SrNi2Ge2 (I4/mmm, tetragonal) by DFT-PBEsol -> density of states within about 0.2 eV of the Fermi level 0.633 states/eV per atom
Ti2Al2CN (Imm2) by DFT-PBE -> density of states within about 0.2 eV of the Fermi level 0.466 states/eV per atom
Rh (metallic rhodium), (110)-oriented film, approx. thickness 8 Å, Fe instead of the outermost Rh by DFT (LDA) -> density of states within about 0.2 eV of the Fermi level 1.457 states/eV per atom, spin polarisation near the Fermi level -11.95 %, largest spin moment on one atom 2.915 μB
(100) AgAl5 surface (C2/m, monoclinic), d_slab = 21.2 Å by DFT-r2SCAN (remark: doubtful) -> density of states within about 0.2 eV of the Fermi level 0.362 states/eV per atom
(110) ordered Nb0.5Ta0.5Mo surface (Fm-3m, cubic), d_slab = 4.5 Å by WC -> density of states within about 0.2 eV of the Fermi level 1.403 states/eV per atom
NiRu (P4/mmm, tetragonal) by RPBE -> density of states within about 0.2 eV of the Fermi level 1.310 states/eV per atom, mean Fermi velocity 3.883 10⁵ m/s
1T-titanium(IV) telluride, atomically thin sheet, 3 ML by PBE+D3(BJ) -> density of states within about 0.2 eV of the Fermi level 0.478 states/eV per atom
Hf5CN4 (I4/m) by DFT-r2SCAN -> density of states within about 0.2 eV of the Fermi level 0.262 states/eV per atom
(0001) Ni2In3 surface (P-3m1, trigonal), d_slab = 5.4 Å by DFT-PBE -> density of states within about 0.2 eV of the Fermi level 0.713 states/eV per atom
(001) PdSn surface (Pnma, orthorhombic), d_slab = 6.3 Å by DFT-PBE -> density of states within about 0.2 eV of the Fermi level 0.516 states/eV per atom
PdSe2 (Pa-3), (001) surface, 9.3 Å film by DFT-PBEsol (remark: doubtful) -> density of states within about 0.2 eV of the Fermi level 0.476 states/eV per atom
(11-20) MnFePt surface (P3m1, trigonal), d_slab = 5.1 Å by DFT (LDA) (remark: doubtful: the differences between the cells may be largely numerical noise or rounding) -> density of states within about 0.2 eV of the Fermi level 1.475 states/eV per atom
ordered W0.5Mo0.5Si2 (Cmmm, orthorhombic) by DFT-PBEsol -> density of states within about 0.2 eV of the Fermi level 0.080 states/eV per atom
(10-10) Hf2CN surface (P-3m1, trigonal), d_slab = 8.2 Å by DFT (LDA) -> density of states within about 0.2 eV of the Fermi level 0.595 states/eV per atom
WMoGeSi3 (Amm2), (010) surface, 4.6 Å film by DFT-PBEsol (remark: doubtful) -> density of states within about 0.2 eV of the Fermi level 0.734 states/eV per atom
(010) NiCu3 surface (C2/m, monoclinic), d_slab = 6.3 Å by DFT (LDA) (remark: doubtful) -> density of states within about 0.2 eV of the Fermi level 0.544 states/eV per atom
TaMoSe4 (Cm, monoclinic) by r2SCAN+D3(BJ) -> density of states within about 0.2 eV of the Fermi level 0.504 states/eV per atom
Ni2Ge (dinickel germanide) (P6_3/mmc, hexagonal), (11-20) surface plane, d_slab = 4.0 Å by PW91 -> density of states within about 0.2 eV of the Fermi level 1.061 states/eV per atom
(110) TiTaRu2 surface (P4/mmm, tetragonal), d_slab = 6.5 Å by DFT-PBEsol (remark: doubtful) -> density of states within about 0.2 eV of the Fermi level 0.789 states/eV per atom
AlAs (aluminium arsenide), (001)-oriented film, approx. thickness 8 Å, In instead of the outermost Al by WC -> density of states within about 0.2 eV of the Fermi level 0.407 states/eV per atom
CoNiCu (I4mm, tetragonal) by DFT-r2SCAN -> density of states within about 0.2 eV of the Fermi level 0.680 states/eV per atom, mean Fermi velocity 3.941 10⁵ m/s, spin polarisation near the Fermi level -61.17 %, largest spin moment on one atom 1.958 μB
SrPd2Ge2 (I4/mmm), (100) surface, 6.5 Å film by WC -> density of states within about 0.2 eV of the Fermi level 0.492 states/eV per atom
(001) Co4Cu surface (Immm, orthorhombic), d_slab = 6.1 Å by DFT-r2SCAN -> density of states within about 0.2 eV of the Fermi level 0.826 states/eV per atom, spin polarisation near the Fermi level -67.44 %, largest spin moment on one atom 1.930 μB
PtTe, (10-10)-oriented film, approx. thickness 7 Å, S instead of the outermost Te by DFT-PBE -> density of states within about 0.2 eV of the Fermi level 0.648 states/eV per atom
(10-10) YSc2N3 surface (P-3m1, trigonal), d_slab = 5.6 Å by DFT-PBEsol -> density of states within about 0.2 eV of the Fermi level 0.458 states/eV per atom
(10-10) NiAs-type SnCu surface (P6_3/mmc, hexagonal), d_slab = 3.6 Å by DFT (LDA) -> density of states within about 0.2 eV of the Fermi level 0.512 states/eV per atom
HfCo, (110)-oriented film, approx. thickness 9 Å, Fe instead of the outermost Hf by DFT-PBE -> density of states within about 0.2 eV of the Fermi level 0.846 states/eV per atom, spin polarisation near the Fermi level -33.57 %, largest spin moment on one atom 2.939 μB
PdCd3 (Pm-3m, cubic) by DFT (LDA) (remark: doubtful) -> density of states within about 0.2 eV of the Fermi level 0.310 states/eV per atom
CoPtNi2Si4 (P21/m), (100) surface, 7.7 Å film by optB86b-vdW -> density of states within about 0.2 eV of the Fermi level 0.452 states/eV per atom
fluorite-type cobalt disilicide (Fm-3m, cubic) by DFT-PBEsol -> density of states within about 0.2 eV of the Fermi level 0.331 states/eV per atom, mean Fermi velocity 7.720 10⁵ m/s
PtNiZn2, (110)-oriented film, ~9 Å thick ({101} of the parent tetragonal lattice), outermost Ni replaced by Pd by DFT-PBE (remark: doubtful) -> density of states within about 0.2 eV of the Fermi level 0.321 states/eV per atom
(001) AlCu surface (Pmmn, orthorhombic), d_slab = 5.2 Å by DFT-r2SCAN -> density of states within about 0.2 eV of the Fermi level 0.311 states/eV per atom